Simulation summary

DD-PBE0 on HSE06 geometries gives Ga on P's site in zinc-blende GaP (F-43m) (charge -1, spin 1/2, about Cs symmetry, nucleus: P with 4 Ga at 2.35 to 2.37 Å, 3.97 Å from the atom with the most spin) (remark: the isotropic part lacks core polarization) an isotropic ³¹P hyperfine coupling a of 33.8 MHz and an axial ³¹P hyperfine coupling b (A∥ = a + 2b) of 11.7 MHz.
HSE06 predicts that S_P–V_P in ZB indium monophosphide (charge +1, spin 1/2, about C1 symmetry, nucleus: P with 4 In at 2.54 to 2.58 Å, 6.43 Å from the atom with the most spin) (remark: this charge is never the stable one; the isotropic part lacks core polarization) has an isotropic ³¹P hyperfine coupling a of 129 MHz and an axial ³¹P hyperfine coupling b (A∥ = a + 2b) of 15.9 MHz.